Calculated properties

first activated complex in the rupture of the Si–N bond of SiF3–NHSiH3 (a cluster mimicking silicon nitride) by HF2⁻ in aqueous medium, 4 further explicit waters, etchant at 1 mol/L, associative path; at this point: Si-F forms and H transfer / B3LYP-D4/C-PCM / d(Si–N) for the bond to the leaving group: 1.677 Å / imaginary frequency (absolute value): 100 cm^-1 / r(Si–F, forming): 2.382 Å / entering group–reaction centre–leaving group angle: 81 °